First-principles data

DFT (LDA) run on Pt7Pd (space group Fm-3m, #225), +1.5% biaxial strain in the (001) plane finished: calculated energy gap = 0.0 eV